Pb4Sn2Mg2Te7S (space group #1) / HSE06 / energy of mixing from Pb2SnMgTe4 and Pb2SnMgS4 in the C2/m structure 9.736 meV/atom